| compound | space group | system | theory | remark | result |
|---|---|---|---|---|---|
| tetragonal BTO | - | lanthanum-on-titanium substitution | HSE06 | the perfect host is probably unstable at 0 K; less sure for a partly filled d or f shell; the host's gap is unsure; not checked against measurements | transition level ε(+1/-1) measured from the VBM 0.62 eV; transition level ε(+1/-1) measured down from the CBM 2.73 eV |
| hydroxylated (0001) surface of hexagonal La2O3 with 10.0 OH groups per nm² | - | reaction O-H* + Zr(NMe2)4 → O-Zr(NMe2)3* + HNMe2 (first ligand exchange), periodic surface cell, 1.20 nm² | RPBE//r2SCAN+rVV10 | not checked against measurements; includes a rearrangement after desorption | desorption energy E_des (gaseous product) -1.42 eV |
| H/Si(100)-(2×1) with H-Si-Si-H dimers | - | etch step (*Si)2(*SiH)Si• + SF4(g) → (*Si)2(*SiH)SiF + SF3(g) (the dangling bond taking F from SF4), supercell cross-section 1.18 nm² | HSE06-D3(BJ)//r2SCAN+rVV10 with a CCSD(T) cluster correction | this method missed its lab check on barriers; its electronic state is in doubt; semilocal DFT tends to lower or remove radicals' barriers | activation energy of the reverse reaction starting from the adsorbed products 2.03 eV |
| bare β-Si3N4(0001) | - | Si atom (in Cl2HSi; bonded to H and 2 Cl, and to N of the surface) of reacted SiHCl3 (split into Cl2HSi (on N and Si) and Cl (on Si)), coverage 0.67 per nm² | r2SCAN ΔSCF on r2SCAN+rVV10 geometries | not checked against measurements; the surface is metastable, as it has a lower form; other products may be lower | Si 2p3/2 XPS peak shift on the binding-energy scale (zero at Si bonded to H and 3 Cl in gas-phase SiHCl3) -1.14 eV; Si 2p3/2 CLS, initial-state component, relative to Si bonded to H and 3 Cl in SiHCl3(g) 0.24 eV; ΔEFS(Si 2p3/2) relative to Si bonded to H and 3 Cl in gaseous SiHCl3 -1.38 eV |
| V_C close to the interface between nitrided SiO2 and the polar faces of 4H-SiC | - | 3.2 Å into the 4H-SiC from interface 2, the C face, (000-1), of 4H-SiC against nitrided SiO2, at a site bonded to 4 Si, Fermi level at the VBM of 4H-SiC, against graphite | r2SCAN | one site in one model; not converged with the cell's size; not checked against measurements | formation energy for a defect charge of +2 1.73 eV |
| 4H-silicon carbide | - | sulfur-on-carbon substitution next to an oxygen-on-carbon substitution, ground-state structure at each charge state q | r2SCAN | not checked against measurements | P_min (q = +2, EF at VBM), lowest principal value of the elastic dipole tensor Pij (P > 0 for expansion) 3.0 eV; middle of the three eigenvalues of the elastic dipole P, charge state q = +2, Fermi level pinned at the VBM, P > 0 for expansion 11.8 eV; largest eigenvalue of the defect force-dipole tensor at charge +2, with the Fermi level at the valence band edge (positive when the defect expands the lattice) 31.7 eV |
| alpha-Al2O3 | R-3c | Si on Al's site next to Zr on Al's site, charge -1, spin 1/2, about C1 symmetry, nucleus: O with 1 Si at 1.75 Å and 3 Al at 1.87 to 2.13 Å, 3.58 Å from the atom with the most spin | r2SCAN on HSE06 geometries | this charge is never the stable one | electric quadrupole interaction constant eQV_zz/h of O-17 2.75 MHz; Voronoi atomic spin population ρ 0.010 electrons |
| product complex of the gas-phase protolysis Ir(EtCp)(CO)2 + HCl → IrCl(CO)2 + EtCpH | - | singlet; EtCpH: 1-ethylcyclopentadiene | PW6B95-D3(BJ)//ωB97X-D3(BJ) | not checked against measurements | H_rel (298 K, separated reactants as zero) -24.7 kJ/mol |